DFT-r2SCAN run on KOs(PO4)2 (C2/m) finished: atomic volume = 14 Å3/atom
r2SCAN+U run on Li4Fe3TiO8 (C2/m) finished: atomic volume = 9 Å3/atom